Calculated properties

the aqueous cleavage of the Si-Si bond of SiF3-Si(SiH3)(GeH3)2 (a cluster model of SiGe) by HF2⁻, 3 further explicit waters, etchant at 1 mol/L, associative path / LC-ωPBE-D3(BJ)/SMD//B3LYP-D4 (remark: this method missed its lab check; the change with temperature is unreliable; a lower path may exist) / per-bond log10 TST rate (rate in s⁻¹) for 1 M etchant at T = 80 °C: 4.0
O vacancy with added S near the HfO2/Si(001) interface, 0.3 Å into the amorphous HfO2 from interface 1, the upper (001) face of silicon against HfO2 / r2SCAN meta-GGA (remark: one site in one model; includes a wider rearrangement of the stack; the same calculation in HSE06 missed its lab check) / thermodynamic transition level ε(+2/0) relative to the Si valence band maximum: 0.31 eV